When La3AuS6 [P-1] is calculated with r2SCAN+rVV10, the per-atom electron population of the occupied La(5d) states is 1.7, the per-atom electron population of the occupied La(4f) states is 0.2, the DOS-weighted average of E − E_VBM over occupied La 4f states is -1.06 eV, the per-atom electron population of the occupied Au(5d) states is 9.3, the DOS-weighted average of E − E_VBM over occupied Au 5d states is -4.42 eV and the per-atom electron population of the occupied S(3p) states is 4.7.
When YMgAg [P-62m] is calculated with r2SCAN, the ε′(633 nm) is -10 and the imaginary relative permittivity (2nk) at 633 nm is 17.
We ran r2SCAN+rVV10 on C26H24CoN2O12 [P-1] and found that its opposite-spin valence band edge below the VBM is 0.34 eV and its CBM offset between the two spin channels is 0.11 eV.
We ran r2SCAN on ordered Na1.5Li0.5HfSe3 [C2/m] and found that its energy spacing of the two uppermost valence bands is 0.00 eV.
We ran r2SCAN+U+rVV10 on TlFe2I8 [C2/m] and found that its per-atom electron population of the occupied Tl(6s) states is 1.6, its DOS-weighted average of E − E_VBM over occupied Tl 6s states is -5.01 eV, its per-atom electron population of the occupied Tl(6p) states is 1.4, its per-atom electron population of the occupied Fe(3d) states is 6.1, its DOS-weighted average of E − E_VBM over occupied Fe 3d states is -5.76 eV and its per-atom electron population of the occupied I(5p) states is 5.3.
We ran r2SCAN+U on Sr3Mn2IrO9 [P-3m1] and found that its average volume per atom is 12.0 Å³ per atom.
When Ti7Cl16 [P21/c] is calculated with r2SCAN+U, the C44 is 12.2 GPa, the C55 is 13.1 GPa, the C66 is 8.4 GPa, the C15 is -1.1 GPa, the C25 is -1.5 GPa and the C35 is -4.0 GPa.
We ran r2SCAN+rVV10 shifted to the HSE06 gap on CsYBeTe3 [Cmcm] and found that its static refractive index n(0) is 2.46, its clamped-ion dielectric permittivity ε(∞) is 6.07, its index of refraction at 589 nm is 2.79, its long-wavelength birefringence is 0.158, its birefringence at a wavelength of 589 nm is 0.526 and its direct absorption onset at α = 1 μm⁻¹ is 2.12 eV.
When Mg4NiBi2 [I4/mcm] is calculated with r2SCAN, the first-neighbor distance r(Ni–Ni) is 2.54 Å, the first-neighbor distance r(Mg–Ni) is 2.65 Å and the first-neighbor distance r(Mg–Bi) is 3.08 Å.
We ran r2SCAN+U on CaMnRuO6 [P312] and found that its Mn NQCC (absolute value) is 5.05 MHz, its highest-frequency Mn NQR line is 1.51 MHz, its electric field gradient Vzz at Ru is -0.79 ×10²¹ V/m², its ruthenium electric field gradient (EFG) asymmetry parameter is 0.00, its Ru NQCC (absolute value) is 8.79 MHz and its highest-frequency Ru NQR line is 2.64 MHz.
When Tl2Ag2NpSe4 [C2/m] is calculated with r2SCAN+rVV10, the average volume per atom is 26.2 Å³ per atom.
When MnSe2O5 [Pbcn] is calculated with r2SCAN+U, the per-atom electron population of the occupied Mn(3d) states is 5.1, the DOS-weighted average of E − E_VBM over occupied Mn 3d states is -2.31 eV, the per-atom electron population of the occupied Se(4p) states is 2.0, the DOS-weighted average of E − E_VBM over occupied Se 4p states is -5.85 eV, the per-atom electron population of the occupied O(2p) states is 4.8 and the DOS-weighted average of E − E_VBM over occupied O 2p states is -3.88 eV.
We ran r2SCAN on Mg2Rh4AlSi [P4/mmm] and found that its resistivity–mean free path product along the worst axis is 20.6 ×10⁻¹⁶ Ω m².
We ran r2SCAN on Tl2CeF6 [Immm] and found that its pressure derivative of the band gap is -92.6 meV/GPa, its computed volumetric deformation potential of the energy gap is 3.96 eV, its computed volume deformation potential of the minimum direct band gap is 3.95 eV and its bulk modulus of elasticity is 42.7 GPa.
We ran r2SCAN+U+rVV10 on C4H12N2O10P2V2 [P21/c] and found that its electric field gradient Vzz at N is -2.41 ×10²¹ V/m², its nitrogen electric field gradient (EFG) asymmetry parameter is 0.57, its N NQCC (absolute value) is 1.19 MHz, its highest-frequency N NQR line is 1.06 MHz, its electric field gradient Vzz at V is 6.25 ×10²¹ V/m² and its vanadium electric field gradient (EFG) asymmetry parameter is 0.52.
We ran r2SCAN on YFe2Si2B [P4/mmm] and found that its ε′(633 nm) is 2.7 and its imaginary relative permittivity (2nk) at 633 nm is 17.